Calculated properties

## first saddle point for oxidation of the Ge-Sn bond of GeH2(OH)-SnH3, a cluster model of GeSn, by H2O2 in water, 3 further explicit waters, etchant at 1 mol/L, multistep oxidation; at this point: Ge-O forms and 2 H transfers
ωB97M-V/SMD//B3LYP-D4 results
Wiberg bond order (WBO) of the germanium–tin bond to the leaving group: 0.93
IAO partial charge of the central Ge: 0.59 e
intrinsic atomic orbital (IAO) charge of the departing tin: 0.49 e
Ge-O Wiberg bond order (forming bond): 0.34